Calculated properties

GaAs (space group Fm-3m) (on the lattice of InAs) was studied in LDA, where its N(E) within ~0.2 eV of E_F equals 0.731 states/eV per atom and its average Fermi velocity equals 8.313 10⁵ m/s.

A freestanding sheet of La1 Te6 Y1 was studied in WC, where its N(E) within ~0.2 eV of E_F equals 0.250 states/eV per atom.

S1 Se1 Sn1 (space group P6₃mc, hexagonal) (on the lattice of MoSSe) was studied in r2SCAN (remark: doubtful), where its N(E) within ~0.2 eV of E_F equals 0.484 states/eV per atom.

Within rev-vdW-DF2, GeBi2Te4 (space group R-3m) is found to have a N(E) within ~0.2 eV of E_F of 0.269 states/eV per atom.

Within PBEsol, Cu3 In2 Ni3 (space group R3m, rhombohedral) (at 3 GPa) is found to have a N(E) within ~0.2 eV of E_F of 0.521 states/eV per atom.

Within WC, bcc Ba is found to have a N(E) within ~0.2 eV of E_F of 1.284 states/eV per atom.

Within PBE, BaZrS2 (space group R-3m) (+0.75% uniaxial strain along [1-100]) is found to have a N(E) within ~0.2 eV of E_F of 0.514 states/eV per atom, an average Fermi velocity of 3.831 10⁵ m/s, a total energy per atom referenced to zero strain of 0.215 meV/atom and an axial stress under uniaxial loading (tensile positive) of 0.477 GPa.

Within WC, Bi2 Ca1 Pd4 Zr1 (space group R-3m, rhombohedral) (+1.5% biaxial strain in the (0001) plane) is found to have a N(E) within ~0.2 eV of E_F of 0.268 states/eV per atom.